DFT results

orthorhombic SnAu2MgBa (F222) by WC → density of electronic states g(E) within roughly 0.4 eV on either side of the Fermi level 0.491 states/eV per atom
CsMg4Sb3 (P4/mmm), at 2 GPa by DFT (r2SCAN) → calculated minimum direct band gap 1.267 eV
BaCaF2 (R-3m) by DFT (PBEsol) → bulk elastic modulus 41 GPa
tetragonal AgCu (P4/nmm) by vdW-DF3-opt1 → average volume per atom 14.2 Å³ per atom